Calculated properties

Q: What does DFT-r2SCAN give for the (210) surface of MgIn2O4 in P4122 (ending in half a plane of Mg2O4 over MgIn3O4)?
A: The specific surface energy is 1.5 J/m2.